| compound | space group | system | functional | remark | result |
|---|---|---|---|---|---|
| clean Si(001)-(2×1) with a single substitutional P in the top layer, at the nearest equivalent site not directly bonded to the reaction site | - | reaction BH3(g) → BH2* + H* (dissociative adsorption) at the two atoms of one dimer (bare Si and bare Si), 2.36 nm² surface cell | HSE06-D3(BJ)//r2SCAN+rVV10 | not checked against measurements | pre-reaction adsorption energy, negative when bound -2.18 eV; E_rxn (product vs. separated reactants) -2.15 eV |
| gaseous PtOCl2 | - | name: dichlorooxoplatinum | ωB97X-D3(BJ) | a ground state's spin is unsure | harmonic normal-mode frequency no. 1 of 6 counted from the lowest 78 cm^-1; harmonic normal-mode frequency no. 2 of 6 counted from the lowest 106 cm^-1; harmonic normal-mode frequency no. 3 of 6 counted from the lowest 130 cm^-1; harmonic normal-mode frequency no. 4 of 6 counted from the lowest 388 cm^-1; harmonic normal-mode frequency no. 5 of 6 counted from the lowest 401 cm^-1; harmonic normal-mode frequency no. 6 of 6 counted from the lowest 922 cm^-1 |
| tin-doped tetragonal-phase Hf0.5Zr0.5O2 (P42/nmc), doping level 6.25% of cation sites | - | epitaxially strained to the (001) plane of the polar phase at 0% biaxial strain, in its own lowest-energy orientation, single Hf15Zr15Sn2O64 SQS | HSE06 on r2SCAN+rVV10 geometries | not checked against measurements | calculated energy gap (counting any defect levels) 5.8 eV |
| the gas-phase dissociation Zn(CH2tBu)Cl⁻ → ZnCl⁻ + CH2tBu | - | - | ωB97M-V//ωB97X-D3(BJ) | not checked against measurements | dissociation energy D_0 1.21 eV |
| reaction ReO3(g) + e⁻ → ReO2⁺(g) + O(g) + 2e⁻ | - | - | r2SCAN-D4//ωB97X-D3(BJ) | not checked against measurements; a ground state's spin is unsure | thermochemical threshold at 0 K 15.99 eV |
| hydrogen-covered Si(001)-(2×1) surface, apart from the reaction site, with one germanium atom directly underneath that site | - | reaction Si2H6(g) → SiH3* + SiH3* (dissociative adsorption) at the two atoms of one dimer (bare Si and bare Si), 2.36 nm² surface cell | r2SCAN+rVV10 | - | Si-Si distance at the transition state (a bond that the reaction forms, shorter of two) 2.83 Å; Si-Si distance at the transition state (a bond that the reaction forms, longer of two) 3.28 Å; TS bond length of the Si–Si bond that is cleaved 2.45 Å; lower-bound estimate of the transition structure's imaginary frequency 124 cm^-1 |
| the reaction CH3C(C)C(CH2)CH3* + O* → CH3C(CH2)C(C)CH2* + OH* on Ru(10-15) | - | - | r2SCAN+rVV10//rev-vdW-DF2 | not checked against measurements | Δ_rE for separately adsorbed species -0.03 eV |
| a-HfO2/a-Al2O3 stack | - | O atom (bonded to 1 Al at 1.83 Å and 2 Hf at 2.06 to 2.12 Å; 1.6 Å from the defect's centre; 1.3 Å into the amorphous HfO2 from the interface) at an O vacancy (charge +2; 1.7 Å into the amorphous HfO2 from the interface) in a stack | PBEsol ΔSCF on HSE06 geometries | atoms' shifts narrowly missed their lab check; one small model of the interface; includes a wider rearrangement of the stack | change in the same atom's O 1s binding energy on introducing the defect 0.31 eV; initial-state part of the defect-induced O 1s BE shift (same atom, with vs. without the defect) 0.34 eV; contribution of final-state screening to the oxygen 1s XPS shift compared with the same atom without the defect -0.03 eV |
| GaN with 8.33% cation-site Er doping in the layered-hexagonal (h-BN-type) phase, layers held planar | - | cell and ions relaxed to zero stress, single Ga44Er4N48 SQS cell | HSE06 on r2SCAN+rVV10 geometries | not checked against measurements; 4f levels left out | valence band top measured from that of the wurtzite phase, using anion alignment 0.62 eV; conduction-band offset relative to the wurtzite phase, aligned at the anions -0.04 eV |
| RuAl | Pm-3m | Ta on Ru's site | LAK + defect scattering theory | not checked against measurements; may not be converged with the cell's size | specific residual resistivity (dilute limit) 7.26 μΩ cm per at.% |
| [TiF4(OH2)]⁻ (loose complex) → F⁻ + TiF3(OH2) in the gas phase | - | - | ωB97M-V//ωB97X-D3(BJ) | not checked against measurements | dissociation energy D_0 3.74 eV |
| isolated neutral Al–Ru atom pair | - | zero of energy at infinitely separated atoms, lowest electronic state obtained | scalar-relativistic MP2 | not checked against measurements | pair potential V(r) at r = 0.5 Å 1092.2 eV; pair potential V(r) at r = 0.6 Å 617.6 eV; pair potential V(r) at r = 0.8 Å 236.9 eV; pair potential V(r) at r = 0.9 Å 150.4 eV; pair potential V(r) at r = 1 Å 94.21 eV; pair potential V(r) at r = 1.1 Å 58.50 eV |
| clean CoSi2(111) surface with Si–Co–Si trilayer termination | - | Cl atom (bonded to Ti; Cl-Ti 2.22 Å) of intact adsorbed TiCl4, coverage 0.91 × 10¹⁴ cm⁻² | r2SCAN+rVV10 | at best metastable, as a reacted form is lower | height above the topmost non-hydrogen atom of the adsorbate-free surface 3.1 Å |
| isolated neutral Y–Hg atom pair | - | zero of energy at infinitely separated atoms, lowest electronic state obtained | scalar-relativistic r2SCAN | not checked against measurements | pair potential V(r) at r = 2.4 Å 0.862 eV; pair potential V(r) at r = 2.6 Å 0.177 eV; pair potential V(r) at r = 2.8 Å -0.165 eV; pair potential V(r) at r = 3 Å -0.290 eV |
| an isolated pair of neutral Se and Os atoms | - | lowest electronic state found, spin-unrestricted | scalar-relativistic MP2 | unlike r2SCAN's | N_α − N_β at R = 1.8 Å 0.00 |
| amorphous Ga2O3 | - | O atom (of a hydroxyl; neighbours Ga at 1.90 Å (which has 5 O), Ga at 2.01 Å (6 O); H at 0.969 Å; 0.97 Å from the defect) at interstitial H (charge +1; as a hydroxyl; nearest metals Ga at 2.3 Å, Ga at 2.6 Å, Ga at 2.7 Å, Ga at 2.8 Å and Ga at 2.9 Å) | r2SCAN | not checked against measurements; a learned potential made the glass; includes a lasting rearrangement of the glass; without the cell's charged background, about 0.2 eV higher per unit of positive charge; with the core hole its sign may differ | initial-state ΔBE(O 1s) vs. the O mean in the defect-free film 0.69 eV; initial-state ΔBE(O 1s) vs. the same atom without the defect 1.01 eV |
| Ta5P3 | Pnma, #62 | - | rev-vdW-DF2 | not checked against measurements | formation energy from the elements (from solid Ta and black phosphorus) -0.8 eV per atom |
| reaction Ni(acac)2* → Ni(CH3C(O)CC(CH3)O)(acac)* + H* on Al/Ni-terminated NiAl(110) precovered with 12.2 Al per nm² | - | 1.64 nm² cell, acac: acetylacetonate | optB88-vdW//rev-vdW-DF2 | the same calculation in rev-vdW-DF2 missed its lab check on clean surfaces' barriers; it binds differently on the clean surface | transition-state energy relative to that on the clean surface, both referenced to the gas phase -2.11 eV |
| β-Si3N4 | - | As_N center, on N bonded to 3 Si at 1.73 Å on average, magnetization 1 μB per cell at charge +1 and 0 μB per cell at charge 0, not the lowest-energy form at charge 0 | r2SCAN | one charge is never the lowest (negative U); such energies were too low in their lab check | photon energy of vertical emission on electron capture at charge +1, if radiative 2.43 eV; vertical optical transition energy for electron ionization at q = 0 3.93 eV; photon energy of vertical emission on hole capture at charge 0, if radiative 1.05 eV; vertical optical transition energy for hole ionization at q = +1 2.56 eV |
| fcc Cu(111) / 7 atomic planes of Ta-terminated WC-type TaN(0001) / fcc Cu(111) junction | - | written from the bottom layer up, lattice-matched with 4:3:4 surface cells, strains up to 0.4%, close-packed rows misoriented by 30° at the lower interface and 30° at the upper, upper lead a twin of the lower | LAK + Landauer transport | the same calculation in r2SCAN missed its lab check on sharp joins of pure metals; an idealized interface; tunneling, so only an order of magnitude | specific resistance 342 fΩ m²; average electron reflection coefficient 99.7 %; areal Landauer conductance 0.002915 ×10¹⁵ S/m² |
| α-cristobalite SiO2(101) with 4.9 F per nm² | - | etch step (*O)2SiF2 + CH3F(g) → (*O)SiF3 + *OCH3 (CH3F breaking the Si-O back bond; once the site has reacted with 1 HF), 1.63 nm² cell | HSE06-D3(BJ)//r2SCAN+rVV10 with a ωB97M-V cluster correction | not checked against measurements | initial-state adsorption energy E_ad (negative for binding) -0.25 eV; energy of reaction (infinitely separated reactants to product) -0.27 eV |
| amorphous Ga-Zn oxide (Ga:Zn = 2:1) | - | O atom (bonded to 3 Ga; 2.78 Å from the defect) at interstitial H (charge -1; as H on metal; nearest metals Ga at 1.6 Å, Ga at 1.9 Å, Ga at 2.6 Å, Zn at 2.7 Å and Zn at 3.2 Å) | LAK on r2SCAN geometries | such values missed their lab check; a learned potential made the glass; usually not the lowest form at this charge | ¹⁷O quadrupolar coupling constant C_Q 5.60 MHz |
| Rh2B | Pnma, #62 | - | rev-vdW-DF2 | not checked against measurements | formation energy from the elements -0.2 eV per atom |
| a shorted capacitor of tetragonal (P4mm) BaTiO3 (001) between Rh(001) electrodes | - | 17 cation planes thick, ending in BaO, fcc Rh strained to fit the film, abrupt single-domain model | r2SCAN+rVV10 | not checked against measurements | ratio of the out-of-plane polarization in the middle of the film to that of the bulk 109 % |